DFT results

Q: What does QSGW with the vertex give for rock-salt CsH [Fm-3m]?
A: The vertex-corrected QSGW band gap is 4.59 eV and the minimum direct band gap from QSGW with vertex corrections is 4.59 eV.
As measured, it has a band gap of 4.4 eV (at zero pressure).

Task: estimate the QSGW with the vertex result for tetragonal CdSiP2 (cadmium silicon diphosphide) [I-42d, #122].
Answer: vertex-corrected QSGW band gap 2.25 eV and minimum direct band gap from QSGW with vertex corrections 2.25 eV
Experiment gives CdSiP2 (I-42d) a band gap of 2.1 eV (chalcopyrite, 77 K, pseudodirect) and a smallest direct gap of 2.71 eV (300 K, reflectance spectra).

Task: estimate the QSGW with the vertex result for tetragonal PbSr3Se2S2 [P4/mmm, #123].
Answer: vertex-corrected QSGW band gap 2.33 eV and minimum direct band gap from QSGW with vertex corrections 2.33 eV

Q: What does QSGW with the vertex give for monoclinic ZnCdP4 [Pc, #7]?
A: The vertex-corrected QSGW band gap is 2.31 eV and the minimum direct band gap from QSGW with vertex corrections is 2.65 eV.